Simulation summary

r2SCAN+U run on RuNi23O24 [C2/m] finished: net magnetization = 0.04 μB per atom
DFT (r2SCAN) run on RuGd2O6 [P-3], neutral point defect Vac_O finished: change in net spin moment caused by a single vacancy = 0.04 Bohr magnetons
DFT (PBEsol) run on Li6Sr2PbO6 [R-3] finished: weighted surface energy of the Wulff shape = 0.45 J m-2, percentage area of the main crystallographic form in the equilibrium habit = 96 %, equilibrium morphology flatness = 1, elongation of the equilibrium crystal shape = 1.27, equilibrium crystal shape (ECS) sphericity Ψ = 0.81, energy of formation for a particle 5 nanometres in size = -1.901 eV atom⁻¹
r2SCAN+rVV10 run on CsSc3O5 [P-6m2], (0001) surface finished: valence band maximum below the vacuum level = 2.27 eV
DFT (r2SCAN) run on yttrium zirconate pyrochlore finished: static k value = 40.5
DFT (r2SCAN) run on CoIrGa2 [Fm-3m] finished: density = 12.44 g/cm3, signed distance to the hull of all other phases (positive above) = 33 meV atom⁻¹, cohesive energy = 4.73 eV atom⁻¹, N(EF) = 0.25 per eV per atom
hybrid DFT (HSE06) run on TcIn22Sc8MgS48 [P1] finished: computed bandgap energy = 1.95 eV
DFT (r2SCAN) run on W3Ti [Immm], (011) face finished: surface energy = 3.33 J m-2
DFT (r2SCAN) run on PdBa2Si [P21/m], (10-1) face finished: surface energy = 0.53 J m-2
r2SCAN+rVV10 run on HfSrSiO5 [C2/c] finished: density = 5.88 g/cm3, signed distance to the hull of all other phases (positive above) = 9 meV atom⁻¹, cohesive energy = 6.97 eV atom⁻¹
DFT (r2SCAN) run on W5CrO18 [P21] finished: density = 6.35 g/cm3, signed distance to the hull of all other phases (positive above) = 23 meV atom⁻¹, cohesive energy = 6.12 eV atom⁻¹
hybrid DFT (HSE06) run on SnAg2CaO4 [C2/c] finished: computed smallest valence-to-conduction band separation at the same k-point = 2.46 eV
r2SCAN+U run on Mg3W2O10 [C2/c] finished: density = 5.91 g/cm3, signed distance to the hull of all other phases (positive above) = 142 meV atom⁻¹
r2SCAN+rVV10 run on NiAs-type magnesium telluride, (20-23) face finished: surface energy = 0.56 J m-2
hybrid DFT (HSE06) run on PdMg9Si10P20 [P1] finished: computed bandgap energy = 1.18 eV
DFT (r2SCAN) run on Cu5SeS2 [Cmc21] finished: density = 5.77 g/cm3, signed distance to the hull of all other phases (positive above) = 18 meV atom⁻¹, cohesive energy = 3.70 eV atom⁻¹, N(EF) = 0.42 per eV per atom